First-principles data

* InCl3 on the TiN(111) surface passivated by a complete layer of NH where the next N layer would be, intact molecule, surface coverage 1.08 nm^-2: vdW-DF2 (remark: an idealized termination) shortest bond from adsorbate In to surface N 2.29 Å
* InCl3 adsorbed on β-Si3N4(0001) with 6.0 NH2 and 6.0 NH per nm², coverage 0.67 per nm², intact: r²SCAN+rVV10 shortest bond from adsorbate In to surface N 2.18 Å, largest Δd(In-Cl) on adsorption 0.064 Å